Calculated properties

| Formula | Symmetry | Case | Method | Theoretical energy gap [eV] | expt. |
|---|---|---|---|---|---|
| SiGe | Pmma | at 1.5 GPa | HSE06 hybrid DFT | 0.90 | Si0.5Ge0.5 (alloy, amorphous): optical gap 1.45 eV (film, hydrogenated a-Si,Ge:H, about 50 at.% Ge, glow discharge, Tauc plot) |